DFT results

| formula | system | theory | remark | result |
|---|---|---|---|---|
| surface reaction C$_{2}$H$_{6}$(ads) → 2 CH$_{3}$(ads) on the Si-terminated (210) face of TiSi (lattice parameters b < c < a) | - | harmonic transition-state theory on rev-vdW-DF2 | this method missed its lab check on barriers | log10 of the rate constant of the forward reaction in s⁻¹ at 200 °C -12.8; log10 of the rate constant of the forward reaction in s⁻¹ at 300 °C -8.5; log10 of the rate constant of the forward reaction in s⁻¹ at 400 °C -5.5; log10 k$_{b}$ (s⁻¹ per site, unit coverages) at 300 °C -3.9; log10 of the reactive sticking coefficient at 300 °C -20.5 |
| the reaction CCCCC* → CCCC* + C* on Si-terminated tetragonal WSi2(112) | - | harmonic transition-state theory on optB88-vdW//rev-vdW-DF2 | the same calculation in rev-vdW-DF2 missed its lab check on barriers; the surface itself rearranges; the saddle has no imaginary mode on a rigid slab | log10 of the rate constant of the forward reaction in s⁻¹ at 200 °C -4.5; log10 of the rate constant of the forward reaction in s⁻¹ at 300 °C -1.3; log10 of the rate constant of the forward reaction in s⁻¹ at 400 °C 0.9; log10 k$_{b}$ (s⁻¹ per site, unit coverages) at 300 °C 5.8 |
| CH$_{3}$C* + O* -> CH$_{2}$C* + OH* on Mo (111) | - | harmonic transition-state theory on r²SCAN+rVV10//rev-vdW-DF2 | the same calculation in rev-vdW-DF2 missed its lab check on barriers | 200 °C forward rate constant per site at unit coverages, log10(k/s⁻¹) 3.6; 300 °C forward rate constant per site at unit coverages, log10(k/s⁻¹) 5.2; 400 °C forward rate constant per site at unit coverages, log10(k/s⁻¹) 6.3; log10 k$_{b}$ (s⁻¹ per site, unit coverages) at 300 °C 7.5 |
| loss of one H atom from adsorbed CH$_{2}$C to the Cu(111) surface, leaving CHC* and H* | - | harmonic transition-state theory on optB88-vdW//rev-vdW-DF2 | the same calculation in rev-vdW-DF2 missed its lab check on barriers | log10 of the rate constant of the forward reaction in s⁻¹ at 200 °C 0.8; log10 of the rate constant of the forward reaction in s⁻¹ at 300 °C 2.9; log10 of the rate constant of the forward reaction in s⁻¹ at 400 °C 4.4; log10 k$_{b}$ (s⁻¹ per site, unit coverages) at 300 °C 6.0 |
| the reaction Rh(CH2CHCH2)3* + H* → Rh(CH2CHCH2)2* + CH3CHCH2* on Rh(211) | - | harmonic transition-state theory on rev-vdW-DF2 | this method missed its lab check on barriers; the saddle is only one stage's, and another may be higher; DFT didn't follow the whole path | 200 °C forward rate constant per site at unit coverages, log10(k/s⁻¹) 0.9; 300 °C forward rate constant per site at unit coverages, log10(k/s⁻¹) 2.9; 400 °C forward rate constant per site at unit coverages, log10(k/s⁻¹) 4.3; log10 k$_{b}$ (s⁻¹ per site, unit coverages) at 300 °C -3.9 |
| SiCl$_{3}$CH$_{3}$* dissociation into CH$_{3}$* and SiCl$_{3}$* on the Ni/Si-terminated NiSi(111) surface | - | harmonic transition-state theory on optB88-vdW//rev-vdW-DF2 | the same calculation in rev-vdW-DF2 missed its lab check on barriers; only an estimate, as no saddle converged | log10 of the rate constant of the forward reaction in s⁻¹ at 200 °C -0.7; log10 of the rate constant of the forward reaction in s⁻¹ at 300 °C 1.4; log10 of the rate constant of the forward reaction in s⁻¹ at 400 °C 2.8; log10 k$_{b}$ (s⁻¹ per site, unit coverages) at 300 °C -8.6; log10 of the reactive sticking coefficient at 300 °C -10.2 |
| the reaction CH3OH* → CH2OH* + H* on N/Ti-terminated TiN(100) | - | harmonic transition-state theory on RPBE//rev-vdW-DF2 | - | log10 of the rate constant of the forward reaction in s⁻¹ at 200 °C -5.1; log10 of the rate constant of the forward reaction in s⁻¹ at 300 °C -2.1; log10 of the rate constant of the forward reaction in s⁻¹ at 400 °C 0.0; log10 k$_{b}$ (s⁻¹ per site, unit coverages) at 300 °C 6.7; log10 of the reactive sticking coefficient at 300 °C -17.7 |
| reaction IrO(chd)* → Ir(chd)* + O* on Ir(111) | chd: 1,3-cyclohexadiene | harmonic transition-state theory on r²SCAN+rVV10//rev-vdW-DF2 | the same calculation in rev-vdW-DF2 missed its lab check on barriers | log10 of the rate constant of the forward reaction in s⁻¹ at 200 °C 8.0; log10 of the rate constant of the forward reaction in s⁻¹ at 300 °C 9.0; log10 of the rate constant of the forward reaction in s⁻¹ at 400 °C 9.7; log10 k$_{b}$ (s⁻¹ per site, unit coverages) at 300 °C 7.8 |
| C$_{2}$H$_{2}$* + O* -> CHC* + OH* on Pt (111) | - | harmonic transition-state theory on r²SCAN+rVV10//rev-vdW-DF2 | the same calculation in rev-vdW-DF2 missed its lab check on barriers | 200 °C forward rate constant per site at unit coverages, log10(k/s⁻¹) -2.2; 300 °C forward rate constant per site at unit coverages, log10(k/s⁻¹) 0.5; 400 °C forward rate constant per site at unit coverages, log10(k/s⁻¹) 2.4; log10 k$_{b}$ (s⁻¹ per site, unit coverages) at 300 °C 5.2 |
| Rh(CH$_{2}$CHCH$_{2}$)$_{2}$* dissociation into Rh(CH$_{2}$CHCH$_{2}$)* and CH$_{2}$CHCH$_{2}$* on the Al/Rh-terminated RhAl(110) surface | - | harmonic transition-state theory on r²SCAN+rVV10//rev-vdW-DF2 | the same calculation in rev-vdW-DF2 missed its lab check on barriers | log10 of the rate constant of the forward reaction in s⁻¹ at 200 °C 5.6; log10 of the rate constant of the forward reaction in s⁻¹ at 300 °C 7.1; log10 of the rate constant of the forward reaction in s⁻¹ at 400 °C 8.2; log10 k$_{b}$ (s⁻¹ per site, unit coverages) at 300 °C 7.8 |
| reaction TiCpCl3* + H* → TiCl3* + CpH* on Al-terminated Al3Ti(110) | - | harmonic transition-state theory on optB88-vdW//rev-vdW-DF2 | the same calculation in rev-vdW-DF2 missed its lab check on barriers; the path may rise further; a lower minimum lies just before the saddle; only an estimate, as no saddle converged | 200 °C forward rate constant per site at unit coverages, log10(k/s⁻¹) 11.8; 300 °C forward rate constant per site at unit coverages, log10(k/s⁻¹) 11.8; 400 °C forward rate constant per site at unit coverages, log10(k/s⁻¹) 11.8 |
| CH$_{3}$CHCHC_ads → CH$_{2}$CHCHC_ads + H_ads on aluminum-terminated RuAl(100) | - | harmonic transition-state theory on RPBE//rev-vdW-DF2 | the barrier may be too low, as DFT didn't follow the whole path | log10 of the rate constant of the forward reaction in s⁻¹ at 200 °C -0.2; log10 of the rate constant of the forward reaction in s⁻¹ at 300 °C 2.1; log10 of the rate constant of the forward reaction in s⁻¹ at 400 °C 3.7; log10 k$_{b}$ (s⁻¹ per site, unit coverages) at 300 °C 4.6 |
| the reaction CH3C(C)CCH2* → CH3C(C)CCH* + H* on Ru(0001) | - | harmonic transition-state theory on r²SCAN+rVV10//rev-vdW-DF2 | the same calculation in rev-vdW-DF2 missed its lab check on barriers | log10 of the rate constant of the forward reaction in s⁻¹ at 200 °C 10.7; log10 of the rate constant of the forward reaction in s⁻¹ at 300 °C 11.2; log10 of the rate constant of the forward reaction in s⁻¹ at 400 °C 11.5; log10 k$_{b}$ (s⁻¹ per site, unit coverages) at 300 °C 6.6 |
| the reaction TiF* → Ti* + F* on Al-terminated γ-TiAl(110) | - | harmonic transition-state theory on RPBE//rev-vdW-DF2 | may include the slab's own magnetism | log10 of the rate constant of the forward reaction in s⁻¹ at 200 °C 0.2; log10 of the rate constant of the forward reaction in s⁻¹ at 300 °C 2.3; log10 of the rate constant of the forward reaction in s⁻¹ at 400 °C 3.7 |
| reaction SiH2I2* → SiH2I* + I* on Si-terminated ZrSi2(021) (axes c < a < b) | - | harmonic transition-state theory on r²SCAN+rVV10//rev-vdW-DF2 | the same calculation in rev-vdW-DF2 missed its lab check on barriers | log10 of the rate constant of the forward reaction in s⁻¹ at 200 °C 12.0; log10 of the rate constant of the forward reaction in s⁻¹ at 300 °C 12.0; log10 of the rate constant of the forward reaction in s⁻¹ at 400 °C 12.0; log10 k$_{b}$ (s⁻¹ per site, unit coverages) at 300 °C -5.0; log10 of the reactive sticking coefficient at 300 °C -0.1 |
| the reaction CH3N(C)CHCH(O)N(CH)CH3* → CH3N(C)CH(O)CHN(C)CH3* + H* on Co(0001) | - | harmonic transition-state theory on r²SCAN+rVV10//rev-vdW-DF2 | the same calculation in rev-vdW-DF2 missed its lab check on barriers; its magnetic state may differ from rev-vdW-DF2's | log10 of the rate constant of the forward reaction in s⁻¹ at 200 °C 10.2; log10 of the rate constant of the forward reaction in s⁻¹ at 300 °C 10.8; log10 of the rate constant of the forward reaction in s⁻¹ at 400 °C 11.1; log10 k$_{b}$ (s⁻¹ per site, unit coverages) at 300 °C 5.8 |
| SiN(CH$_{3}$)$_{2}$* + H* → HN(CH$_{3}$)$_{2}$* + Si* step on the Si-terminated (111) facet of CoSi$_{2}$ | - | harmonic transition-state theory on rev-vdW-DF2 | this method missed its lab check on barriers | 200 °C forward rate constant per site at unit coverages, log10(k/s⁻¹) 2.8; 300 °C forward rate constant per site at unit coverages, log10(k/s⁻¹) 4.7; 400 °C forward rate constant per site at unit coverages, log10(k/s⁻¹) 6.0; log10 k$_{b}$ (s⁻¹ per site, unit coverages) at 300 °C 6.9 |
| reaction N(CH3)2* + HI* → HN(CH3)2* + I* on W(110) | - | harmonic transition-state theory on RPBE//rev-vdW-DF2 | - | 200 °C forward rate constant per site at unit coverages, log10(k/s⁻¹) 8.9; 300 °C forward rate constant per site at unit coverages, log10(k/s⁻¹) 9.7; 400 °C forward rate constant per site at unit coverages, log10(k/s⁻¹) 10.2; log10 k$_{b}$ (s⁻¹ per site, unit coverages) at 300 °C -4.7 |
| the reaction Ta(NH2)Br3* → Ta(NH)Br3* + H* on N-terminated ε-TaN(10-11) | - | harmonic transition-state theory on rev-vdW-DF2 | this method missed its lab check on barriers | log10 of the rate constant of the forward reaction in s⁻¹ at 200 °C 4.7; log10 of the rate constant of the forward reaction in s⁻¹ at 300 °C 6.2; log10 of the rate constant of the forward reaction in s⁻¹ at 400 °C 7.2; log10 k$_{b}$ (s⁻¹ per site, unit coverages) at 300 °C -3.6 |
| CCN_ads → C2_ads + N_ads on silicon-terminated NbSi$_{2}$(10-12) | - | harmonic transition-state theory on RPBE//rev-vdW-DF2 | the surface itself rearranges | log10 of the rate constant of the forward reaction in s⁻¹ at 200 °C 1.7; log10 of the rate constant of the forward reaction in s⁻¹ at 300 °C 3.7; log10 of the rate constant of the forward reaction in s⁻¹ at 400 °C 5.2; log10 k$_{b}$ (s⁻¹ per site, unit coverages) at 300 °C 1.9 |
| reaction Ni(acac)* + H* → Ni* + Hacac* on Si-terminated NiSi2(111) | Hacac: acetylacetone (enol), acac: acetylacetonate | harmonic transition-state theory on RPBE//rev-vdW-DF2 | the barrier may be far too high, as the path may not begin at the reactant's lowest pose; only an estimate, as no saddle converged | 200 °C forward rate constant per site at unit coverages, log10(k/s⁻¹) 2.2; 300 °C forward rate constant per site at unit coverages, log10(k/s⁻¹) 4.5; 400 °C forward rate constant per site at unit coverages, log10(k/s⁻¹) 6.0; log10 k$_{b}$ (s⁻¹ per site, unit coverages) at 300 °C 8.8 |
| reaction Al(C2H5)(MeCp)* → Al(C2H5)* + (MeCp)* on Al/Sc-terminated Al3Sc(111) | - | harmonic transition-state theory on RPBE//rev-vdW-DF2 | - | log10 of the rate constant of the forward reaction in s⁻¹ at 200 °C 11.6; log10 of the rate constant of the forward reaction in s⁻¹ at 300 °C 11.7; log10 of the rate constant of the forward reaction in s⁻¹ at 400 °C 11.8; log10 k$_{b}$ (s⁻¹ per site, unit coverages) at 300 °C 4.0 |
| reaction Ti(N(CH3)2)2Cl2* → Ti(N(CH3)2)Cl2* + N(CH3)2* on Si-terminated C54-TiSi2(111) | - | harmonic transition-state theory on r²SCAN+rVV10//rev-vdW-DF2 | the same calculation in rev-vdW-DF2 missed its lab check on barriers | log10 of the rate constant of the forward reaction in s⁻¹ at 200 °C 10.1; log10 of the rate constant of the forward reaction in s⁻¹ at 300 °C 10.7; log10 of the rate constant of the forward reaction in s⁻¹ at 400 °C 11.1; log10 k$_{b}$ (s⁻¹ per site, unit coverages) at 300 °C 9.2; log10 of the reactive sticking coefficient at 300 °C 0.0 |
| reaction between adsorbed Al(CH$_{3}$CH(CH$_{2}$)CH$_{3}$)2 and adsorbed Ta(CH$_{3}$)$_{3}$Cl$_{2}$ yielding Al(CH$_{3}$CH(CH$_{2}$)CH$_{3}$)2Cl and Ta(CH$_{3}$)$_{3}$Cl adsorbates on aluminum-terminated Al$_{3}$Ta(110) | - | harmonic transition-state theory on RPBE//rev-vdW-DF2 | an adsorbed state has a lower form, perhaps behind a barrier; a lower minimum lies just before the saddle; further bonds break past the saddle | 200 °C forward rate constant per site at unit coverages, log10(k/s⁻¹) 5.8; 300 °C forward rate constant per site at unit coverages, log10(k/s⁻¹) 6.4; 400 °C forward rate constant per site at unit coverages, log10(k/s⁻¹) 6.8 |